Calculated properties

PBEsol run on wolfram in No. 229, ordered Bi-for-W substitution (1 per 16 W sites), W15Bi (Pm-3m), neutral cell, [100] uniaxial tension with lateral and shear stresses relaxed finished: true tensile stress (at 1% tensile strain) = 3.02 GPa, true tensile stress (at 2.5% tensile strain) = 7.13 GPa, true tensile stress (at 5% tensile strain) = 12.9 GPa, true tensile stress (at 7.5% tensile strain) = 17.2 GPa, true tensile stress (at 10% tensile strain) = 20.0 GPa, true tensile stress (at 12.5% tensile strain) = 20.9 GPa